crystal, method, remark, result
CuAlTe2 (110)/cubic CuI (110) interface, r2SCAN+rVV10, -, interfacial work of separation 0.721 J/m²; smallest cross-interface atomic separation 2.50 angstrom; dipole potential step across the interface 0.314 eV
"F-43m InAs(110) on Fm-3m PbS(110), fit 3", r2SCAN+rVV10, -, interfacial work of separation 0.952 J/m²; smallest cross-interface atomic separation 2.57 angstrom; dipole potential step across the interface 0.641 eV
Ag (111)/cubic ZnS (111)A interface, r2SCAN+rVV10, this method failed a lab check: work of separation, interfacial work of separation 0.840 J/m²
Pt (111)/Mo3Te4 (10-11) interface, r2SCAN+rVV10, -, interfacial work of separation 1.81 J/m²; smallest cross-interface atomic separation 2.51 angstrom; work function difference (film minus the substrate) 0.784 eV
Fm-3m Cu(111) on R-3m PdCoO2(0001), r2SCAN+rVV10, -, interfacial work of separation 4.29 J/m²; smallest cross-interface atomic separation 2.38 angstrom; work function difference (film minus the substrate) 0.477 eV
"P42/nmc ZrO2(101) on F-43m SiC(111)B, fit 2", r2SCAN+rVV10, -, interfacial work of separation 2.22 J/m²; smallest cross-interface atomic separation 1.48 angstrom; dipole potential step across the interface -1.38 eV
Si (110)/cubic LaAlO3 (110) interface, r2SCAN+rVV10, -, interfacial work of separation 2.06 J/m²; smallest cross-interface atomic separation 1.75 angstrom; dipole potential step across the interface 2.40 eV
LuOBr homobilayer, r2SCAN+rVV10, -, work of adhesion 0.277 J/m²; ks 20.2 GPa/nm; vertical separation Δz from the lower layer's top atom to the upper layer's bottom atom 2.84 angstrom
CdCl2 (0001)/TeO3 (10-11) interface, r2SCAN+rVV10, -, interfacial work of separation 0.176 J/m²; smallest cross-interface atomic separation 1.67 angstrom; dipole potential step across the interface -1.17 eV
VN (100)/SrTiO3 (100) interface, r2SCAN+rVV10, this method failed a lab check: work of separation, interfacial work of separation 2.12 J/m²
Al-ended Ti2AlC (0001) (211 MAX structure)/La (111) interface, r2SCAN+rVV10, -, interfacial work of separation 2.38 J/m²; work of adhesion (capped at twice the metal surface energy) 1.70 J/m²; equilibrium contact angle 0 °; interfacial distance 2.54 angstrom
GaF3 (01-12)/orthorhombic BiVO4 (010) interface, r2SCAN+rVV10, -, interfacial work of separation 1.15 J/m²; smallest cross-interface atomic separation 1.96 angstrom; dipole potential step across the interface 2.23 eV
PrOI (001)/Ba2OTe (001) interface, r2SCAN+rVV10, -, interfacial work of separation 0.219 J/m²; smallest cross-interface atomic separation 3.74 angstrom; dipole potential step across the interface -0.0999 eV
TiC (100)/FeSi (100) interface, r2SCAN+rVV10, this method failed a lab check: work of separation, interfacial work of separation 3.91 J/m²
LiF (100)/AcOCl (001) interface, r2SCAN+rVV10, -, interfacial work of separation 0.207 J/m²; smallest cross-interface atomic separation 2.63 angstrom; dipole potential step across the interface -0.741 eV
NaF (100)/BaZrO3 (100) interface, r2SCAN+rVV10, -, interfacial work of separation 0.729 J/m²; smallest cross-interface atomic separation 2.23 angstrom; dipole potential step across the interface -0.761 eV
Pt (110)/Pb2O3 (100) interface, r2SCAN+rVV10, this method failed a lab check: work of separation, interfacial work of separation 1.64 J/m²
C2/c Y2SiO5(10-1) on P21/c HfO2(11-1), r2SCAN+rVV10, -, interfacial work of separation 1.78 J/m²; smallest cross-interface atomic separation 2.13 angstrom; dipole potential step across the interface -1.81 eV
In (101)/rhombohedral GeTe (11-20) interface, r2SCAN+rVV10, this method failed a lab check: work of separation, interfacial work of separation 0.666 J/m²
TaN (10-11) [P-62m]/YZn (110) interface, r2SCAN+rVV10, -, interfacial work of separation 3.13 J/m²; smallest cross-interface atomic separation 2.07 angstrom; work function difference (film minus the substrate) 0.348 eV
Fm-3m Au(100) on P213 CoSi(100), r2SCAN+rVV10, -, interfacial work of separation 2.56 J/m²; smallest cross-interface atomic separation 2.37 angstrom; work function difference (film minus the substrate) 0.521 eV
Mo2N (001)/BeS (100) interface, r2SCAN+rVV10, this method failed a lab check: work of separation, interfacial work of separation 1.77 J/m²
Au (111)/LiNbO3 (11-20) interface, r2SCAN+rVV10, this method failed a lab check: work of separation, interfacial work of separation 0.523 J/m²
cubic ZnS (110)/GeSb2Te4 (0001) interface, r2SCAN+rVV10, -, interfacial work of separation 0.268 J/m²; smallest cross-interface atomic separation 3.40 angstrom; dipole potential step across the interface 0.289 eV
Au (110)/InN (11-20) interface, r2SCAN+rVV10, this method failed a lab check: work of separation, interfacial work of separation 1.70 J/m²
"Pt (110)/TiH2 (112) interface, fit 4", r2SCAN+rVV10, -, interfacial work of separation 4.08 J/m²; smallest cross-interface atomic separation 1.65 angstrom; work function difference (film minus the substrate) 2.19 eV
cubic TaN (100)/MgF2 (100) interface, r2SCAN+rVV10, this method failed a lab check: work of separation, interfacial work of separation 1.32 J/m²
"BiOBr (001)/Sm2O2S (0001) interface, fit 2", r2SCAN+rVV10, -, interfacial work of separation 0.279 J/m²; smallest cross-interface atomic separation 3.13 angstrom; dipole potential step across the interface -0.0310 eV
"Im-3m Nb(110) on P-6m2 MoP(10-11), fit 4", r2SCAN+rVV10, -, interfacial work of separation 4.62 J/m²; smallest cross-interface atomic separation 2.51 angstrom; work function difference (film minus the substrate) 0.304 eV
trigonal SiO2 (01-11)/Si2CN4 (100) interface, r2SCAN+rVV10, -, interfacial work of separation 2.53 J/m²; smallest cross-interface atomic separation 1.61 angstrom; dipole potential step across the interface -0.477 eV
Sb2Se3 (100)/LiO (10-10) interface, r2SCAN+rVV10, -, interfacial work of separation 0.184 J/m²; smallest cross-interface atomic separation 2.47 angstrom; dipole potential step across the interface 0.679 eV
Tm (0001)/Li2CeN2 (0001) interface, r2SCAN+rVV10, this method failed a lab check: work of separation, interfacial work of separation 1.72 J/m²